Calculated properties

formula; system; theory; remark; shortest bond from adsorbate In to surface P [Å]; shortest bond from adsorbate C to surface Ga [Å]; largest change in In-C bond length on adsorption [Å]
TMIn on the bare GaP(110) surface; molecular adsorption, coverage 0.80 nm⁻²; r2SCAN+rVV10; "partly dissociated, with a bond stretched by over 18%; at best metastable, as a reacted form is lower in r2SCAN+rVV10"; 2.63; 2.02; 0.561